Calculated properties

When SnHf<sub>2</sub>P (P6<sub>3</sub>/mmc) is calculated with r2SCAN meta-GGA, the atomic volume is 20.5 Å3/atom. We ran r2SCAN meta-GGA on MnVZr (Amm2) and found that its calculated band gap E<sub>g</sub> is 0.00 eV. We ran r2SCAN+rVV10 shifted to the HSE06 gap on C22H24Cl4Cu2N6S2 (P-1) and found that its long-wavelength refractive index is 1.75, its ε<sub>∞</sub> is 3.06, its n at 589 nm is 1.78, its birefringence Δn at long wavelengths is 0.104, its 589 nm birefringence is 0.107 and its Abbe coefficient is 27. When Ni5Pt2 (C2/c) is calculated with r2SCAN meta-GGA, the Ni-3d N(E<sub>F</sub>) per eV per Ni atom is 1.12 and the Pt-5d N(E<sub>F</sub>) per eV per Pt atom is 0.50. When AlAuSc (P-62m) is calculated with r2SCAN meta-GGA, the formation energy per atom is -0.82 eV per atom. When ordered CuIn<sub>0.5</sub>Al<sub>0.5</sub>S<sub>2</sub> (I-42m) is calculated with r2SCAN meta-GGA, the E(VB) − E(VB−1) is 0.00 eV. We ran r2SCAN meta-GGA on PtIrRhV (Pmmm) and found that its V 3d PDOS per atom integrated over occupied states is 3.8, its normalized first moment of the occupied V 3d projected density of states about E<sub>F</sub> is -2.52 eV, its Rh 4d PDOS per atom integrated over occupied states is 8.2, its normalized first moment of the occupied Rh 4d projected density of states about E<sub>F</sub> is -3.29 eV, its Ir 5d PDOS per atom integrated over occupied states is 7.9 and its normalized first moment of the occupied Ir 5d projected density of states about E<sub>F</sub> is -3.55 eV. When C<sub>12</sub>H<sub>17</sub>NOZn (P-1) is calculated with r2SCAN+rVV10 shifted to the HSE06 gap, the long-wavelength refractive index is 1.84, the ε<sub>∞</sub> is 3.39, the n at 589 nm is 1.96, the birefringence Δn at long wavelengths is 0.487, the 589 nm birefringence is 0.668 and the Abbe coefficient is 6.4. We ran r2SCAN meta-GGA on ordered Mg<sub>0.5</sub>Zn<sub>1.5</sub>Ni (P6/mmm) and found that its ε<sub>2</sub> at 3 eV excluding the intraband (Drude) term is 13 and its ε<sub>2</sub> at 5 eV excluding the intraband (Drude) term is 5.3. We ran r2SCAN meta-GGA on InPdSr (Pnma) and found that its bulk elastic modulus is 58 GPa. When β-PbLi is calculated with r2SCAN meta-GGA, the G-modulus is 10.8 GPa, the Young's modulus E is 29.4 GPa, the Poisson's ratio is 0.36, the theoretical density is 8.01 g/cm3, the bulk modulus is 35.5 GPa and the universal elastic anisotropy (A<sub>U</sub>) is 1.0. When C<sub>20</sub>H<sub>32</sub>Cl<sub>9</sub>In<sub>3</sub>P<sub>4</sub> (P1) is calculated with HSE06 hybrid DFT, the calculated E<sub>g</sub>^dir is 4.37 eV and the calculated E<sub>g</sub>^SOC is 4.26 eV.